formula, space group, case, method, longitudinal modulus M passed to AMSET [GPa]
SrPt2As2, P2_1/c, "temperature: 600, bands: hse06, carriers: electrons, doping: 19", strained cells' stresses (r²SCAN), 134
CuAu3Ga2Al2Te8, P-4, "temperature: 600, bands: hse06, carriers: holes, doping: 19", strained cells' stresses (r²SCAN+rVV10), 87
Ba3C4N2, P2_1/c, "temperature: 900, bands: hse06, carriers: electrons, doping: 19", strained cells' stresses (r²SCAN), 81
NaAlSn5, P1, "temperature: 900, bands: hse06, carriers: electrons, doping: 19", strained cells' stresses (r²SCAN+rVV10), 72